Computed values

cubic BAs in F-43m, No. 216, shear strain of +3.38% between the [110] and [001] directions
functional: GAM
strain energy: 7.769 meV per atom
shear stress σ$_s$: 5.355 GPa

Ba1 O6 Sr1 Te2 in R-3, No. 148
functional: rMS-RPBEl
calculated lowest direct bandgap: 3.853 eV